Compound, Symmetry, Case, Method, Maximum n-type power factor at 600 K (τ = 10 fs) [μW/(cm K²)], Power factor S²σ at optimal hole doping at 600 K for a relaxation time of 10 fs [μW/(cm K²)]
CuCl, P-3m1, "temperature: 600, doping: 21", a relaxation time of 10 fs in r2SCAN with spin-orbit coupling, 7.1, 16.3